Computed values

Ti4Ir7Co (space group #12) was studied in r2SCAN meta-GGA (remark: doubtful: it includes the strain energy of another functional's geometry), where its enthalpy of formation equals -0.41 eV/atom.
Within revPBE, Pb2ZrNbO6 (space group #25) (remark: doubtful: it includes the strain energy of another functional's geometry) is found to have an enthalpy of formation of -2.06 eV/atom.